DFT results

Compound, Space group, System, Method, Remark, E_surf [J/m2]
Mo2WTa3(101) slab, "P4/mmm, #123", 12.1 Å film, r2SCAN+SOC, doubtful: it includes the strain energy of another functional's geometry, 3.4
SnBa3Cl2(010) slab, "Immm, #71", 9.9 Å film, PET-OMat-S (machine-learned potential), -, 0.2
Sn3GeO8(010) slab, "Immm, #71", 9.9 Å film, r2SCAN meta-GGA, -, 1.3
NiCrSrP2(100) slab, "I-4m2, #119", 3.8 Å film, DFT (PBEsol), -, 1.3
In2Ti6O(10-10) slab, "P-3m1, #164", 20.3 Å film, HSE06 hybrid DFT, doubtful: it includes the strain energy of another functional's geometry, 1.8
AlCuFeTi(110) slab, "F-43m, #216", 12.4 Å film, PET-OMat-S (machine-learned potential), -, 1.8
InAgS2(100) slab, "Pmn21, #31", 10.3 Å film, r2SCAN meta-GGA, -, 0.3
SnLaSe(100) slab, "P4/nmm, #129", 12.5 Å film, BEEF-vdW, doubtful: it includes the strain energy of another functional's geometry, 0.9
Au2NiLa(001) slab, "Cmcm, #63", 11.2 Å film, PET-OMat-S (machine-learned potential), -, 1.0
Hf2CuGe, P21/m, "(110) surface, 9.0 Å film", BEEF-vdW, doubtful: it includes the strain energy of another functional's geometry, 2.1
CoBaF6(11-20) slab, "R-3m, #166", 7.3 Å film, MACE-MPA-0 (machine-learned potential), -, 0.2
Y2Sc3GaN6, C2/m, "(100) surface, 20.6 Å film", SCAN, doubtful: it includes the strain energy of another functional's geometry, 1.0
Al2CuAu6(001) slab, "Fmmm, #69", 18.6 Å film, r2SCAN meta-GGA, -, 1.1
Nb2Cu, I4/mcm, "(101) surface, 13.3 Å film", optB86b-vdW, doubtful: it includes the strain energy of another functional's geometry, 2.5
Ni5Pt(101) slab, "P4/mmm, #123", 12.5 Å film, MEAM (force field), -, 1.8
Al5Ni2Co2Ir(110) slab, "P4mm, #99", 8.2 Å film, HSE06 hybrid DFT, doubtful: it includes the strain energy of another functional's geometry, 2.0
CdBaOPo(11-20) slab, "P63mc, #186", 4.5 Å film, PET-MAD-S 1.6 (machine-learned potential), -, 0.4
RuV2Ta(110) slab, "F-43m, #216", 6.5 Å film, PET-OMat-S (machine-learned potential), -, 2.5
ZnBa3N2O(110) slab, "P4/mmm, #123", 14.4 Å film, r2SCAN+SOC, -, 0.4
GaCdAgTe3(010) slab, "Cm, #8", 8.9 Å film, HSE06 hybrid DFT, -, 0.2
SrCl4(100) slab, "P-1, #2", 5.1 Å film, r2SCAN meta-GGA, -, 0.2
CoRuMgSi(110) slab, "F-43m, #216", 8.2 Å film, HISS, doubtful: it includes the strain energy of another functional's geometry, 2.2
GaInNAs(010) slab, "Cm, #8", 9.2 Å film, r2SCAN meta-GGA, -, 0.3
Ag2PtMg6(10-11) slab, "P-3m1, #164", 11.0 Å film, mBEEF, doubtful: it includes the strain energy of another functional's geometry, 0.9